First-principles data

Q: What does HSE06 give for interstitial Ga atom in the vicinity of the a-Al2O3/a-InGaZn4O7 interface (4.7 Å into the amorphous Al2O3 from interface 1, bonded to 5 O at charge +3, bonded to 1 Al + 2 O at charge +1) (remark: one site in one model; one charge is only metastable; not converged with the cell's size; this method missed its lab check)?
A: The thermodynamic transition level ε(+3/+2) relative to the valence band maximum of amorphous InGaZn4O7 is 3.58 eV, the CTL (+3/+2) depth below the a-InGaZn4O7 CBM is -1.10 eV, the thermodynamic transition level ε(+3/+2) relative to the valence band maximum of amorphous Al2O3 is 3.69 eV, the CTL (+3/+2) depth below the a-Al2O3 CBM is 1.74 eV, the thermodynamic transition level ε(+3/+1) relative to the valence band maximum of amorphous InGaZn4O7 is 2.86 eV and the CTL (+3/+1) depth below the a-InGaZn4O7 CBM is -0.39 eV.

Q: What does TASK give for near-interface N_O in an a-HfO2/a-InGaZn4O7 stack (at a depth of 0.7 Å in amorphous HfO2 from interface 2, 3-fold coordinated by Hf) (remark: one site in one model; the defect moves or rebonds away from this site; includes a wider rearrangement of the stack; not converged with the cell's size; its depth differs with its charge; the same calculation in HSE06 missed its lab check)?
A: The thermodynamic transition level ε(+5/+4) relative to the valence band maximum of amorphous InGaZn4O7 is 1.22 eV.